Simulation summary

## TeMoO6 (Amm2, No. 38)
revTPSS results
remark: doubtful
mean density of states in a window of roughly ±0.2 eV centred on EF: 0.090 states/eV per atom

## InTi2C (P63/mmc, No. 194), at 9 GPa
PW91 results
mean density of states in a window of roughly ±0.2 eV centred on EF: 0.312 states/eV per atom

## CsCl-type CuTi
r²SCAN results
remark: doubtful
mean density of states in a window of roughly ±0.2 eV centred on EF: 0.519 states/eV per atom
electron spin polarization in an energy window around EF: -20.05 %

## PbRuO3 (Pm-3m)
revPBE results
mean density of states in a window of roughly ±0.2 eV centred on EF: 0.428 states/eV per atom
electron spin polarization in an energy window around EF: -15.74 %
max. atomic spin moment ms: 1.143 μ_B

## Li4CuAsF3 (P6/mmm), +0.75% uniaxial strain along [0001]
PBEsol results
mean density of states in a window of roughly ±0.2 eV centred on EF: 0.447 states/eV per atom
elastic strain energy: 0.176 meV atom⁻¹

## L12 Ni3Pt (Pm-3m, No. 221)
PBE results
mean density of states in a window of roughly ±0.2 eV centred on EF: 1.622 states/eV per atom
electron spin polarization in an energy window around EF: -70.59 %
polycrystalline shear modulus in the Voigt-Reuss-Hill approximation: 91.09 GPa
VRH Young's modulus: 237.9 GPa
stiffness matrix element C11: 281.9 GPa
stiffness matrix element C12: 165.0 GPa

## RuNiCu3 (I4mm), -1.6% biaxial strain in the (110) plane
LAK results
mean density of states in a window of roughly ±0.2 eV centred on EF: 0.921 states/eV per atom

## fcc Au
r²SCAN results
mean density of states in a window of roughly ±0.2 eV centred on EF: 0.263 states/eV per atom
average Fermi velocity: 14.49 10⁵ m/s

## PdTe2 (P-3m1)
PBE results
mean density of states in a window of roughly ±0.2 eV centred on EF: 0.487 states/eV per atom
average Fermi velocity: 6.378 10⁵ m/s

## AlCoIrTa (P4mm, No. 99)
PBE results
mean density of states in a window of roughly ±0.2 eV centred on EF: 0.645 states/eV per atom
average Fermi velocity: 4.254 10⁵ m/s

## MoN (C2/m)
rev-vdW-DF2 results
remark: doubtful: the average over energy may be far from the value at the Fermi level itself, and can even change the other way
mean density of states in a window of roughly ±0.2 eV centred on EF: 0.492 states/eV per atom

## rock-salt CrN, -3% uniaxial strain along [111]
PBE results
remark: not the ground state; doubtful: the average over energy may be far from the value at the Fermi level itself, and can even change the other way
mean density of states in a window of roughly ±0.2 eV centred on EF: 1.141 states/eV per atom